At the HSE level, a vacancy of Si in β-Si3N4 (space group P63/m) (in its lowest form at each charge) (remark: the supercell may bias an open shell's anisotropy; not checked against measurements) shows a (-1/-2) charge transition level above the VBM at -1.5% hydrostatic volume change of 1.676 eV, a (-1/-2) charge transition level above the VBM at +1.5% hydrostatic volume change of 1.665 eV, a thermodynamic transition level ε(-1/-2) relative to the valence band maximum under -2% biaxial strain in the (001) plane of 1.606 eV, a thermodynamic transition level ε(-1/-2) relative to the valence band maximum under +2% biaxial strain in the (001) plane of 1.728 eV, a defect level E(-1/-2) − E_v in the most stable orientation, uniaxially stressed along [100] to -1% strain of 1.680 eV and a defect level E(-1/-2) − E_v in the most stable orientation, uniaxially stressed along [100] to +1% strain of 1.688 eV.
According to HSE, Ag_Ga in β-Ga2O3 (space group C2/m) (charge-state-specific ground-state geometry) (remark: the supercell may bias an open shell's anisotropy; not checked against measurements) has a (+1/0) charge transition level above the VBM at -1.5% hydrostatic volume change of 1.082 eV, a (+1/0) charge transition level above the VBM at +1.5% hydrostatic volume change of 1.002 eV, a thermodynamic transition level ε(+1/0) relative to the valence band maximum under -2% biaxial strain in the (001) plane of 1.141 eV, a thermodynamic transition level ε(+1/0) relative to the valence band maximum under +2% biaxial strain in the (001) plane of 0.845 eV, a Fermi level above E_V at which the stable charge state changes between +1 and 0, at -1% strain under uniaxial stress along [100] of 1.081 eV and a Fermi level above E_V at which the stable charge state changes between +1 and 0, at +1% strain under uniaxial stress along [100] of 1.002 eV.
At the HSE level, an Al_Si-Al_Si pair in c-Si (charge-state-specific ground-state geometry) (remark: the pair may not be bound) shows a (-1/-2) charge transition level above the VBM at -1.5% hydrostatic volume change of 1.044 eV, a (-1/-2) charge transition level above the VBM at +1.5% hydrostatic volume change of 1.050 eV, a defect level E(-1/-2) − E_v in the most stable orientation, uniaxially stressed along [110] to -1% strain of 1.003 eV and a defect level E(-1/-2) − E_v in the most stable orientation, uniaxially stressed along [110] to +1% strain of 1.033 eV.
At the HSE level, interstitial H in wurtzite AlN (space group P63mc) (in its lowest form at each charge) (remark: not checked against measurements) shows a (+1/-1) charge transition level above the VBM at -1.5% hydrostatic volume change of 3.213 eV, a (+1/-1) charge transition level above the VBM at +1.5% hydrostatic volume change of 3.242 eV, a thermodynamic transition level ε(+1/-1) relative to the valence band maximum under -2% biaxial strain in the (001) plane of 3.326 eV, a thermodynamic transition level ε(+1/-1) relative to the valence band maximum under +2% biaxial strain in the (001) plane of 3.101 eV, a Fermi level above E_V at which the stable charge state changes between +1 and -1, at -1% strain under uniaxial stress along [100] of 3.253 eV and a Fermi level above E_V at which the stable charge state changes between +1 and -1, at +1% strain under uniaxial stress along [100] of 3.205 eV.
At the HSE level, an As_Si-V_C pair in 4H-SiC (space group P63mc) (charge-state-specific ground-state geometry) (remark: its two charges lie on unlike sites or axes; not checked against measurements) shows a (+1/0) charge transition level above the VBM at -1.5% hydrostatic volume change of 2.164 eV, a (+1/0) charge transition level above the VBM at +1.5% hydrostatic volume change of 2.164 eV, a thermodynamic transition level ε(+1/0) relative to the valence band maximum under +2% biaxial strain in the (001) plane of 1.822 eV, a defect level E(+1/0) − E_v in the most stable orientation, uniaxially stressed along [100] to -1% strain of 2.007 eV and a defect level E(+1/0) − E_v in the most stable orientation, uniaxially stressed along [100] to +1% strain of 1.998 eV.
According to HSE, a Sn_Ga-Zn_Ga pair in monoclinic InGaZnO4 (space group P2/m) (cations ordered, energetically most favourable configuration at each charge) (remark: the supercell may bias an open shell's anisotropy; not checked against measurements) has a (+1/0) charge transition level above the VBM at -1.5% hydrostatic volume change of 0.168 eV, a (+1/0) charge transition level above the VBM at +1.5% hydrostatic volume change of 0.273 eV, a thermodynamic transition level ε(+1/0) relative to the valence band maximum under -2% biaxial strain in the (001) plane of 0.287 eV, a thermodynamic transition level ε(+1/0) relative to the valence band maximum under +2% biaxial strain in the (001) plane of 0.153 eV, a Fermi level above E_V at which the stable charge state changes between +1 and 0, at -1% strain under uniaxial stress along [100] of 0.228 eV and a Fermi level above E_V at which the stable charge state changes between +1 and 0, at +1% strain under uniaxial stress along [100] of 0.213 eV.
At the HSE level, a C_O-H_i pair in orthorhombic HfO2 (space group Pca21) (charge-state-specific ground-state geometry) (remark: its two charges lie on unlike sites or axes; not checked against measurements) shows a (+1/-1) charge transition level above the VBM at -1.5% hydrostatic volume change of 2.950 eV, a (+1/-1) charge transition level above the VBM at +1.5% hydrostatic volume change of 2.931 eV, a thermodynamic transition level ε(+1/-1) relative to the valence band maximum under -2% biaxial strain in the (001) plane of 2.940 eV, a thermodynamic transition level ε(+1/-1) relative to the valence band maximum under +2% biaxial strain in the (001) plane of 2.934 eV, a Fermi level above E_V at which the stable charge state changes between +1 and -1, at -1% strain under uniaxial stress along [100] of 2.956 eV and a Fermi level above E_V at which the stable charge state changes between +1 and -1, at +1% strain under uniaxial stress along [100] of 2.921 eV.
According to HSE, an Al_Hf-H_i pair in monoclinic HfZrO4 (space group Pc) (alloy with ordered site occupancies, energetically preferred defect structure taken separately for each charge) (remark: not checked against measurements) has a (0/-2) charge transition level above the VBM at -1.5% hydrostatic volume change of 4.432 eV, a (0/-2) charge transition level above the VBM at +1.5% hydrostatic volume change of 4.390 eV, a thermodynamic transition level ε(0/-2) relative to the valence band maximum under -2% biaxial strain in the (001) plane of 4.376 eV, a thermodynamic transition level ε(0/-2) relative to the valence band maximum under +2% biaxial strain in the (001) plane of 4.383 eV, a Fermi level above E_V at which the stable charge state changes between 0 and -2, at -1% strain under uniaxial stress along [100] of 4.374 eV and a Fermi level above E_V at which the stable charge state changes between 0 and -2, at +1% strain under uniaxial stress along [100] of 4.439 eV.